DFT results

r2SCAN meta-GGA predicts that interstitial cadmium (Cd_i) diffusion in nickel disilicide (Fm-3m) has a Bader charge of Cd in the lowest-energy configuration of 0.28 e, a magnetic moment of Cd in the lowest-energy state of 0 Bohr magnetons, a defect-induced volume change upon relaxation, lowest-energy state of 24.9 Å^3, a shortest Cd-Ni distance in the lowest-energy state of 2.53 Å and a shortest Cd-Si distance in the lowest-energy state of 2.63 Å.
r2SCAN meta-GGA predicts that tellurium on the cadmium site (Te_Cd) in cadmium telluride (charge +2, atom: Cd with 4 Te at 2.81 to 2.94 Å, 4.7 Å from the defect) has a ground-state q_Bader(Cd) of 0.59 e and a defect-induced change in the Bader charge on cadmium of -0.01 e.
r2SCAN meta-GGA predicts that a cadmium substitutional on tungsten (Cd_W) in tungsten mononitride (Pm-3m) has a net Bader charge of cadmium of 0.85 e, a local magnetic moment on Cd of 0 Bohr magnetons, a V_rel of 4.6 Å^3 and a shortest Cd-N interatomic distance of 2.18 Å.
r2SCAN meta-GGA predicts that Cd on C's site in MoC (P-6m2) has a net Bader charge of cadmium of -0.12 e, a local magnetic moment on Cd of 0.09 Bohr magnetons, a V_rel of 17.0 Å^3, a shortest Cd-Mo interatomic distance of 2.41 Å and a shortest Cd-C interatomic distance of 2.80 Å.